Computed values

Crystal  Space group  Case  Functional  Remark  Result
a shorted capacitor of polar (Pca21) Hf0.5Zr0.5O2 (111) between Rh(111) electrodes  -  10 cation planes thick, ordered alloy, fcc Rh strained to fit the film, abrupt single-domain model, polarization counted from cubic fluorite  r²SCAN+rVV10  not checked against measurements  out-of-plane electric field in the film (negative when opposite to the polarization) 0.4 MV/cm
GaN  -  pair made of Sc at the Ga position and a N self-interstitial, charge +2, spin 1/2, about Cs symmetry, nucleus: Ga with 4 N at 1.92 to 1.97 Å, 4.68 Å from the atom with the most spin, mean of 2 alike  DD-PBE0 on HSE06 geometries  the isotropic part lacks core polarization  Fermi contact term for ⁶⁹Ga 4.18 MHz; axial hyperfine coupling constant b of ⁶⁹Ga (with A∥ = a + 2b) 0.82 MHz
clean (0001) face of Al2O3 in the alpha phase  -  surface Al atom (bonded to 3 O, and to Cl of the adsorbate; 0.3 Å above the adsorbate-free surface's top heavy atom; one of 3 alike) beside reacted WCl6 (split into Cl5OW (with O from the slab, on Al) and Cl (on Al)), coverage 0.73 per nm²  r²SCAN ΔSCF on r²SCAN+rVV10 geometries  its lab check passed, but had no case like this; its calibration, in a metal, may not carry over; other products may be lower  Al 2p3/2 core-level binding energy (CLBE, from the surface's pre-adsorption vacuum level, aligned to one measured peak) 78.60 eV
CH3O_ads on rhodium (100)  -  -  r²SCAN+rVV10//rev-vdW-DF2  the same calculation in rev-vdW-DF2 missed its lab check  formation energy referenced to gas-phase CH4, H2O and H2 0.60 eV
AlN  -  pair made of B at the Al position and Ga at the Al position, charge +1, spin 1/2, about C1 symmetry, nucleus: Ga with 4 N at 1.93 to 2.04 Å, part of the defect, 3.74 Å from the atom with the most spin  r²SCAN on HSE06 geometries  -  nuclear quadrupole coupling constant (NQCC) of gallium-69 16.0 MHz; Voronoi spin population of the atom 0.000 electrons
4H-SiC  -  pair made of C on the Si site and Ga at the Si position, 4H polytype, charge -1, on the Si site with 4 C at 1.89 to 1.90 Å and the Si site with 4 C at 1.88 to 1.89 Å, atom: Ga with 4 C at 1.98 to 2.03 Å, part of the defect  r²SCAN  -  QTAIM atomic charge of Ga in the ground state 1.23 e
Cu  Fm-3m  Br migration by the interstitial mechanism, on the way Br takes a site of Cu and pushes that atom out, under 1 bar each of HBr and H2, as if the solution stayed dilute and no compound formed  r²SCAN + harmonic transition-state theory  not checked against measurements; the small cell strains the interstitial, raising its energy; the small cell strains the saddle, raising its energy; one saddle of the network is mostly a move of host atoms, with an assumed prefactor; one hop wasn't confirmed by a DFT saddle, so a barrier may be higher  log10 P (permeability in atoms/m/s, T = 100 °C) -68.8; log10 P (permeability in atoms/m/s, T = 400 °C) -30.3; log10 P (permeability in atoms/m/s, T = 800 °C) -12.3
o-HfO2  Pca21  pair made of C at the O position and C at the O position, charge +1, spin 1/2, on the O site with 4 Hf at a mean 2.18 Å and the O site with 4 Hf at a mean 2.18 Å, about C1 symmetry, nucleus: Hf with 6 O at 1.97 to 2.48 Å and 2 C at 2.27 to 2.29 Å, 2.27 Å from the atom with the most spin  r²SCAN on HSE06 geometries  the electron may be partly the host's own  Voronoi spin population of the atom 0.100 electrons
amorphous In-Ga-Zn oxide (In:Ga:Zn = 2:1:3)  -  O atom (bonded to 1 In, 1 Ga and 2 Zn; to 1 Ga and 2 Zn without the defect; 2.92 Å from the defect) at an O vacancy (charge +2; the missing O was bonded to 1 Ga and 2 Zn; nearest metals Zn at 2.0 Å, Ga at 2.4 Å, Zn at 2.7 Å, Zn at 2.8 Å and Ga at 3.3 Å)  HSE06 on r²SCAN geometries  such values missed their lab check; a learned potential made the glass; includes a lasting rearrangement of the glass  ¹⁷O quadrupolar coupling constant C_Q -2.24 MHz
otherwise uncovered GaP(110)  -  reaction SiH3* → SiH2* + H* (decomposition of an adsorbed fragment; the group's H moves to a surface Ga atom that is two bonds from its site, and its Si atom bonds to a surface P atom that is three or more bonds from its site) at two bonded surface atoms (Ga-SiH3 and P-H), 1.25 nm² cell  HSE06-D3(BJ)//r²SCAN+rVV10  r2SCAN+rVV10 missed its lab check on barriers  Ea 0.87 eV; backward energy barrier 0.94 eV
the reaction Al(Me-amd)I2* → AlI2* + Me-amd* on Al-terminated NiAl(100)  -  Me-amd: N,N'-dimethylacetamidinate  harmonic transition-state theory on rev-vdW-DF2  this method missed its lab check on barriers; an adsorbate has partly split; the surface itself rearranges; only an estimate, as no saddle converged; further bonds break past the saddle  lg(k_rev/s⁻¹) at 300 °C, site-normalised, unit coverages 3.4
the reaction O2* → 2 O* on Ru(0001) precovered with 2.9 PF3 per nm²  -  1.02 nm² cell  r²SCAN+rVV10//rev-vdW-DF2  not checked against measurements; an adsorbed state may be short-lived  energy of reaction with all species adsorbed separately -4.07 eV
gaseous Hf(NMe2)3(OAc)  -  name: (acetato)tris(dimethylamido)hafnium  B2GP-PLYP-D3(BJ)//ωB97X-D3(BJ)  not checked against measurements; the ion is at best metastable  adiabatic electron affinity EA_ad -0.25 eV; vertical detachment energy of the anion 1.34 eV
clean (110) facet of RuO2  -  ordered monolayer of the sulfonic acid C8H18O3S (R-SO3H → RSO3* + H*, R = octyl, H* on a surface anion), 3.4 molecules per nm², 2 per cell  r²SCAN+rVV10 on rev-vdW-DF2 geometries  not checked against measurements; r2SCAN+rVV10's magnetism here may be an artefact; without spin, though the layer may be magnetic  reaction energy per molecule relative to the uncoated surface and gas-phase molecules (negative = favorable) -3.39 eV
cubic OsSi  Pm-3m  suspended 0.44 nm diameter [111]-oriented nanowire, 6 atoms per repeat, as Os3Si3, 300 K, current along the wire  RPBE on rescaled r²SCAN geometries  not checked against measurements  ballistic conductance 3.16 G₀; specific ballistic conductance Gb/A 1.60 ×10¹⁵ S/m²; (G_bal/A)/(G_bal/A)_bulk 3.23; σ/σ_bulk (same constant τ) 1.94; majority-spin fraction of the ballistic conductance 47 %
W/o-ZrO2/W stack in short circuit ((001)-oriented Pca2_1 film, (110)-oriented metal)  -  8 cation planes thick, bcc W strained to fit the film, abrupt single-domain model, polarization counted from cubic fluorite, with 1/2 O added for each outermost cation at its top interface, polarized toward the top interface  PBEsol on r²SCAN+rVV10 geometries  not checked against measurements  ΔΦBn (top interface, vs. stoichiometric interface) -0.60 eV
bilayer of a-HfO2 on top of a-SiO2  -  Si atom (bonded to 4 O at 1.57 to 1.64 Å; bonded to the added O; 0.3 Å into the amorphous SiO2 from the interface) at interstitial O (charge -2; 1.1 Å into the amorphous HfO2 from the interface) in a stack  PBEsol ΔSCF on HSE06 geometries  atoms' shifts narrowly missed their lab check; one small model of the interface; the frozen core made Si's shifts 12% too large in test molecules  Si 2p binding energy shift relative to the average inside the defect-free amorphous SiO2 -1.81 eV; initial-state term of the Si 2p XPS chemical shift, measured from the mean peak position within the amorphous SiO2 layer of the model without the defect -1.39 eV; ΔBE(Si 2p), final-state component, w.r.t. avg. BE inside defect-free a-SiO2 -0.42 eV
substitutional Ti on the W site of freestanding single-layer Janus WSSe (2H phase)  -  -  HSE  the spin is unsure; such sites, shapes and spins missed their lab check  net spin magnetic moment (q = +1) 3 Bohr magnetons; net spin magnetic moment (q = 0) 2 Bohr magnetons
H at an interstitial site in amorphous In-La oxide (In:La = 5:1 at. ratio)  -  mean over sites  HISS  a learned potential made the glass; not checked against measurements  thermodynamic transition level (+1/-1) below EC (only the hydride considered at q = -1) -0.71 eV
amorphous Ga-Zn oxide (Ga:Zn = 1:2)  -  O atom (bonded to 1 Ga and 3 Zn; 3.20 Å from the defect) at an O vacancy (charge 0; the missing O was bonded to 1 Ga and 3 Zn; nearest metals Zn at 1.4 Å, Ga at 1.7 Å, Zn at 1.9 Å, Zn at 2.4 Å and Zn at 3.4 Å)  HSE06 on r²SCAN geometries  such values missed their lab check; a learned potential made the glass  ¹⁷O quadrupolar coupling constant C_Q -3.71 MHz
hexagonal NbN  P-6m2  vacancy-mediated Fe diffusion, on Nb's site, paired with a vacancy of Nb  RPBE on r²SCAN geometries  not checked against measurements; activation energies built on it missed their lab check  activation energy for migration within the (001) plane 2.29 eV; upper bound on the 3D migration barrier 3.33 eV; E_saddle,max (solute hops) − E_min (solute–vacancy pair) 1.44 eV
β-Ga2O3  C2/m  In on Ga's site next to interstitial Li, charge +1, on the Ga site with 6 O at 1.94 to 2.07 Å, atom: In with 6 O at 2.07 to 2.21 Å, part of the defect  r²SCAN ΔSCF  such values missed their lab check, which had only other elements  ΔEB(In 3d) relative to In_Ga (q = 0) 0.43 eV; In 3d initial-state CLS vs. In_Ga (q = 0) 0.42 eV; final-state contribution to the In 3d core-level shift relative to In on the Ga site in charge state 0 0.01 eV
regular Si-Si bond with added 2 H near the interface of SiO2 on relaxed Si0.5Ge0.5(001)  -  0.7 Å into the Si0.5Ge0.5 from interface 2  HSE  one site in one model; the passivant doesn't stay bonded at the defect  net spin moment, q = +2 0.00 Bohr magnetons
Ga-Zn-O in the amorphous phase (Ga:Zn at. ratio 5:1)  -  O atom (neighbours Ga at 1.87 Å (which has 5 O), Ga at 1.93 Å (5 O), Ga at 1.95 Å (5 O)), defect-free, quenched sample 3, 1 eV broadening, energy scale calibrated to ZnO's measured peak  LAK with a full core hole on r²SCAN geometries  such values missed their lab check; a learned potential made the glass  oxygen K-edge XAS onset (0.25 Mb cross-section threshold) 532.57 eV; center of mass of the O K-edge XAS spectrum between 528 and 548 eV 539.02 eV; X-ray absorption peak energy Ep (O K edge, 1st of 2 peaks) 534.2 eV; O K-edge photoabsorption peak location (no. 2 of 2) 539.5 eV
reaction cyclo[CH2CH2CH2CH2CH]* → cyclo[CH2CH2CH2CHCH]* + H* on Al-terminated D023-ZrAl3(110)  -  -  RPBE//rev-vdW-DF2  not checked against measurements  energy of reaction with all species adsorbed separately 0.10 eV
alpha-As2Se3  -  C at the Se position, on the 4e site with 2 As neighbours at a mean 2.41 Å  r²SCAN+rVV10  -  Bader charge of the C atom in charge state +2 -0.83 e
Nb  -  substitutional Sc impurity  GGA-PBEsol  a doubtful electronic state; this method missed its lab check  principal value of the isotropic elastic dipole tensor, P (positive = expansive) 3.9 eV
α-cristobalite SiO2(101) slab terminated by 4.9 single Si–OH groups per nm² of surface  -  etch step (*O)SiF(CH3)2 + HF(g) → *OH + SiF2(CH3)2(g) (HF breaking the last Si-O back bond), 1.63 nm² cell  HSE06-D3(BJ)//r²SCAN+rVV10  r2SCAN+rVV10 missed its lab check on barriers  Ea (from the adsorbed state) 1.30 eV; ΔETS vs. isolated reactants 0.67 eV; reverse activation energy relative to the adsorbed products 1.12 eV
elementary step CH3OH* → CH3* + OH* over Mo(110) in the presence of 7.1 preadsorbed CO species per nm²  -  1.12 nm² cell  harmonic transition-state theory on optB88-vdW//rev-vdW-DF2  the same calculation in rev-vdW-DF2 missed its lab check on clean surfaces' barriers; a lower path, on which other bonds change too, may exist; any barrier to entering the layer is left out  log₁₀ of the reaction probability per gas-surface collision at 300 °C, without blocking by the layer -2.1
supported Mn_6 cluster on the θ-TaN(0001) surface with a complete NH layer in the next N positions  -  lowest form found, unreacted with the surface  GGA-PBEsol  the same calculation in r2SCAN+rVV10 missed its lab check; a larger cell may hold a lower, longer shape; rests on an intact structure that is metastable against reacting with the surface; its magnetic state differs between methods; an idealized termination  average adatom–adatom binding energy per atom of the cluster, isolated-adatom reference (positive = attractive) -0.14 eV; single-atom removal energy, referenced to an isolated adatom on the surface -0.08 eV; Eb/n relative to isolated gas-phase atoms (positive = bound) 2.85 eV; binding energy relative to separate adsorbed clusters of 4 and 2 atoms (positive if bound) -0.53 eV; binding energy relative to separate adsorbed clusters of 3 and 3 atoms (positive if bound) -1.57 eV
monoclinic ZrO2  -  pair made of Cl at the O position and a F interstitial defect, charge -1, spin 1/2, on the O site with 3 Zr at a mean 2.09 Å, about C1 symmetry, nucleus: Zr with 6 O at 2.12 to 2.30 Å and 1 Cl at 2.48 Å, with the most spin  HSE  -  Voronoi spin population of the atom 0.442 electrons; PAW-sphere s spin population of the atom 0.035 electrons; local p-channel spin population (PAW-sphere projection) -0.001 electrons; integrated d spin density inside the atomic PAW sphere 0.329 electrons
surface reaction SiHOCH3(a) → CH3O(a) + SiH(a) on ZrSi2(021) terminated by Si (cell with c < a < b)  -  -  rev-vdW-DF2  this method missed its lab check  activation energy from the adsorbed reactant 0.49 eV